At the r2SCAN+U level, GdCo2CmO6 (space group Pmc21) shows a ⟨V_Bader⟩(Gd) of 13.5 Å^3, a ⟨V_Bader⟩(Co) of 7.2 Å^3, an average Bader volume of Cm of 15.6 Å^3 and a ⟨V_Bader⟩(O) of 10.7 Å^3.

At the r²SCAN level, RuMgLa2Sr (space group P4/mmm) shows an absorption cross section per unit volume of a small sphere in water from 400 to 700 nm of 26 μm²/μm³ and an absorption cross section per unit volume of a small sphere in water from 700 to 1350 nm of 5.9 μm²/μm³.

At the r²SCAN level, LaCu2GeP (space group P4/nmm) shows a barycentre of the filled part of the Ge 4s band referenced to the Fermi energy of -8.67 eV, a Ge 4p electron count per atom (filled states) of 2.9, a barycentre of the filled part of the Ge 4p band referenced to the Fermi energy of -3.46 eV, a P 3p electron count per atom (filled states) of 4.0 and a barycentre of the filled part of the P 3p band referenced to the Fermi energy of -4.04 eV.

At the r2SCAN+U level, NiRb2O2 (space group I4/mmm) shows an avg. spin mag. moment per Ni (own + induced) of 2 μ_B.